DFT results

Crystal; Space group; Case; Theory; Atomic volume [Å³ per atom]
Ba3SrSi8; R32; +0.8% biaxial strain in the (11-20) plane; PET-OMat-S (machine-learned potential); 26
Hf2WMo3N6; P3m1; under 1.5 GPa; r2SCAN; 11